{"formula": "Mg2ZnS3", "sg": "No. 9", "case": "Sb on the Mg site (Sb_Mg) (site 2 of 2), on 1 of 12 sublattice sites", "xc": "GGA-PBEsol", "net spin magnetic moment per cell [μB]": 1, "maximum atom-resolved spin moment [μB]": 0.295}